DFT results

## F-terminated m-ZrO2(-111) (18.0 F nm⁻²), reaction Zr* + 4 F* + 4 Ga(NMe2)3(g) → Zr vacancy + Zr(NMe2)4(g) + 4 GaF(NMe2)2(g) at a top Zr atom (originally bonded to 6 F; already out on the surface, 6.4 Å from its lattice site), in a rebuilt form of the surface, 1.33 nm² cell
r2SCAN+rVV10 results
remark: this method missed its lab check on which materials etch; the surface has many rebuilt forms, and lower ones may exist; the surface is metastable, as it has a lower form
overall reaction energy per atom removed: 4.50 eV